crystal, space group, method, result
Ga5Au2Sr, "Immm, no. 71", r²SCAN, "electrons per atom (filled shells, Au 5d) 9.5; band centre from the Fermi level (filled shells, Au 5d) -5.58 eV; electrons per atom (filled shells, Ga 4s) 1.2; band centre from the Fermi level (filled shells, Ga 4s) -6.31 eV; electrons per atom (filled shells, Ga 4p) 2.2; band centre from the Fermi level (filled shells, Ga 4p) -3.90 eV"
La4As2N2Se, "C2/m, no. 12", r2SCAN+rVV10, "electrons per atom (filled shells, As 4p) 3.7; band centre from the Fermi level (filled shells, As 4p) -2.39 eV; electrons per atom (filled shells, N 2p) 3.8; band centre from the Fermi level (filled shells, N 2p) -2.25 eV; electrons per atom (filled shells, Se 4p) 4.6; band centre from the Fermi level (filled shells, Se 4p) -3.35 eV"
PuCs2Br4Cl2, "C2/m, no. 12", r2SCAN+U, "electrons per atom (filled shells, Cs 5p) 6.0; band centre from the valence band top (filled shells, Cs 5p) -6.47 eV; electrons per atom (filled shells, Pu 6d) 2.3; electrons per atom (filled shells, Pu 5f) 4.9; band centre from the valence band top (filled shells, Pu 5f) -1.63 eV; electrons per atom (filled shells, Br 4p) 5.4"
ordered CsBeAs0.5P0.5, "Cm, no. 8", r2SCAN+rVV10, "electrons per atom (filled shells, Cs 5p) 5.9; band centre from the valence band top (filled shells, Cs 5p) -9.17 eV; electrons per atom (filled shells, As 4s) 1.4; band centre from the valence band top (filled shells, As 4s) -9.72 eV; electrons per atom (filled shells, As 4p) 4.0; band centre from the valence band top (filled shells, As 4p) -1.69 eV"
NiCaGe2, "Immm, no. 71", r²SCAN, "electrons per atom (filled shells, Ni 3d) 8.9; band centre from the Fermi level (filled shells, Ni 3d) -2.09 eV; electrons per atom (filled shells, Ge 4s) 1.6; band centre from the Fermi level (filled shells, Ge 4s) -8.56 eV; electrons per atom (filled shells, Ge 4p) 3.1; band centre from the Fermi level (filled shells, Ge 4p) -2.97 eV"
Zn5Au4La2, "Fmmm, no. 69", r²SCAN, "electrons per atom (filled shells, Zn 3d) 10; band centre from the Fermi level (filled shells, Zn 3d) -7.56 eV"
Co4Pr2Ba2O11, "P2/m, no. 10", r2SCAN+U, "electrons per atom (filled shells, Ba 5p) 5.9; band centre from the Fermi level (filled shells, Ba 5p) -11.49 eV; electrons per atom (filled shells, Pr 5d) 1.2; band centre from the Fermi level (filled shells, Pr 5d) -3.58 eV; electrons per atom (filled shells, Co 3d) 7.0; band centre from the Fermi level (filled shells, Co 3d) -4.39 eV"
Cs2ZnOs(CN)6, Fm-3m, r²SCAN, "electrons per atom (filled shells, Cs 5p) 6.0; band centre from the valence band top (filled shells, Cs 5p) -7.79 eV; electrons per atom (filled shells, Zn 3d) 9.9; band centre from the valence band top (filled shells, Zn 3d) -4.52 eV; electrons per atom (filled shells, Os 5d) 6.7; band centre from the valence band top (filled shells, Os 5d) -2.45 eV"
V2AlBa2F11, "P3_2, no. 145", r2SCAN+U, "electrons per atom (filled shells, Ba 5p) 5.9; band centre from the valence band top (filled shells, Ba 5p) -13.09 eV; electrons per atom (filled shells, Al 3p) 0.5; band centre from the valence band top (filled shells, Al 3p) -8.04 eV; electrons per atom (filled shells, V 3d) 3.4; band centre from the valence band top (filled shells, V 3d) -1.02 eV"
In3CuLa2, "Pmm2, no. 25", r²SCAN, "electrons per atom (filled shells, In 5s) 1.1; band centre from the Fermi level (filled shells, In 5s) -5.77 eV; electrons per atom (filled shells, In 5p) 2.2; band centre from the Fermi level (filled shells, In 5p) -2.03 eV"
Ga2ZnAg4Ca, "R-3m, no. 166", r²SCAN, "electrons per atom (filled shells, Ag 4d) 9.8; band centre from the Fermi level (filled shells, Ag 4d) -5.29 eV; electrons per atom (filled shells, Zn 3d) 10; band centre from the Fermi level (filled shells, Zn 3d) -7.88 eV; electrons per atom (filled shells, Ga 4s) 1.5; band centre from the Fermi level (filled shells, Ga 4s) -6.32 eV"
Sn2CuPtLa, "P4/nmm, no. 129", r²SCAN, "electrons per atom (filled shells, Cu 3d) 9.7; band centre from the Fermi level (filled shells, Cu 3d) -3.18 eV; electrons per atom (filled shells, Sn 5s) 1.4; band centre from the Fermi level (filled shells, Sn 5s) -7.83 eV; electrons per atom (filled shells, Sn 5p) 2.9; band centre from the Fermi level (filled shells, Sn 5p) -3.13 eV"
AuPd3, "Imm2, no. 44", r²SCAN, "electrons per atom (filled shells, Pd 4d) 9.3; band centre from the Fermi level (filled shells, Pd 4d) -2.24 eV; electrons per atom (filled shells, Au 5d) 9.7; band centre from the Fermi level (filled shells, Au 5d) -3.97 eV"
AlZnIr2Co2V2, "P-4m2, no. 115", r²SCAN, "electrons per atom (filled shells, V 3d) 3.9; band centre from the Fermi level (filled shells, V 3d) -2.69 eV; electrons per atom (filled shells, Co 3d) 7.8; band centre from the Fermi level (filled shells, Co 3d) -2.48 eV; electrons per atom (filled shells, Ir 5d) 8.1; band centre from the Fermi level (filled shells, Ir 5d) -3.79 eV"
ZnIr6Zr5, "Immm, no. 71", r²SCAN, "electrons per atom (filled shells, Zr 4d) 3.0; band centre from the Fermi level (filled shells, Zr 4d) -3.34 eV; electrons per atom (filled shells, Ir 5d) 8.0; band centre from the Fermi level (filled shells, Ir 5d) -3.29 eV; electrons per atom (filled shells, Zn 3d) 10; band centre from the Fermi level (filled shells, Zn 3d) -7.36 eV"
C15HClF10N2O2, "Cmc2_1, no. 36", r2SCAN+rVV10, "electrons per atom (filled shells, N 2p) 3.1; band centre from the valence band top (filled shells, N 2p) -5.29 eV; electrons per atom (filled shells, Cl 3p) 5.1; band centre from the valence band top (filled shells, Cl 3p) -2.02 eV; electrons per atom (filled shells, F 2p) 5.2; band centre from the valence band top (filled shells, F 2p) -5.90 eV"
PaRb3Se8, "I-42m, no. 121", r2SCAN+rVV10, "electrons per atom (filled shells, Rb 4p) 6.0; band centre from the valence band top (filled shells, Rb 4p) -10.90 eV; electrons per atom (filled shells, Pa 6d) 2.8; electrons per atom (filled shells, Pa 5f) 1.7; band centre from the valence band top (filled shells, Pa 5f) -1.47 eV; electrons per atom (filled shells, Se 4p) 4.4"
SnMgBa2S5, "Cmc2_1, no. 36", r2SCAN+rVV10, "electrons per atom (filled shells, Ba 5p) 6.0; band centre from the valence band top (filled shells, Ba 5p) -11.74 eV; electrons per atom (filled shells, Sn 5s) 1.2; band centre from the valence band top (filled shells, Sn 5s) -8.65 eV; electrons per atom (filled shells, Sn 5p) 2.0; electrons per atom (filled shells, S 3p) 5.1"
IrRuTi2, "P4/mmm, no. 123", r²SCAN, "electrons per atom (filled shells, Ti 3d) 2.8; band centre from the Fermi level (filled shells, Ti 3d) -3.25 eV; electrons per atom (filled shells, Ru 4d) 7.4; band centre from the Fermi level (filled shells, Ru 4d) -3.42 eV; electrons per atom (filled shells, Ir 5d) 8.0; band centre from the Fermi level (filled shells, Ir 5d) -4.14 eV"
Al2Pd3Sc3, "P6_3/mcm, no. 193", r²SCAN, "electrons per atom (filled shells, Sc 3d) 1.8; band centre from the Fermi level (filled shells, Sc 3d) -1.88 eV; electrons per atom (filled shells, Pd 4d) 9.3; band centre from the Fermi level (filled shells, Pd 4d) -3.89 eV; electrons per atom (filled shells, Al 3p) 2.5; band centre from the Fermi level (filled shells, Al 3p) -3.36 eV"
Sr4LaTi5O15, C2/m, r2SCAN+U, "electrons per atom (filled shells, La 5d) 1.1; band centre from the Fermi level (filled shells, La 5d) -5.76 eV; electrons per atom (filled shells, La 4f) 0.2; band centre from the Fermi level (filled shells, La 4f) -4.60 eV; electrons per atom (filled shells, Ti 3d) 2.0; band centre from the Fermi level (filled shells, Ti 3d) -6.03 eV"
CdBa2Te2F2, "P-4m2, no. 115", r2SCAN+rVV10, "electrons per atom (filled shells, Te 5p) 5.2; band centre from the valence band top (filled shells, Te 5p) -1.37 eV; electrons per atom (filled shells, F 2p) 5.7; band centre from the valence band top (filled shells, F 2p) -4.98 eV"
orthorhombic TiNd2O5, -, r²SCAN, "electrons per atom (filled shells, Nd 5d) 1.2; band centre from the valence band top (filled shells, Nd 5d) -2.25 eV; electrons per atom (filled shells, Ti 3d) 2.0; band centre from the valence band top (filled shells, Ti 3d) -2.81 eV; electrons per atom (filled shells, O 2p) 4.9; band centre from the valence band top (filled shells, O 2p) -1.77 eV"
CuPtNb6, "Pm-3, no. 200", r²SCAN, "electrons per atom (filled shells, Nb 4d) 4.3; band centre from the Fermi level (filled shells, Nb 4d) -2.22 eV; electrons per atom (filled shells, Pt 5d) 8.7; band centre from the Fermi level (filled shells, Pt 5d) -4.59 eV; electrons per atom (filled shells, Cu 3d) 9.6; band centre from the Fermi level (filled shells, Cu 3d) -3.37 eV"